Calculated properties

DFT-r2SCAN gives Ge2 Nb1 Ta2(100) surface (P4/mbm) (thickness t = 6.8 Å) a density of states within about 0.2 eV of the Fermi energy of 0.899 states/eV per atom.

v2-sregTM predicts that Fe1 Pt2 Ta1(100) surface (I4/mmm) (thickness t = 7.7 Å) has a density of states within about 0.2 eV of the Fermi energy of 0.938 states/eV per atom, a spin polarization near the Fermi level of -11.06 % and a maximum site-projected spin moment of 2.911 μB.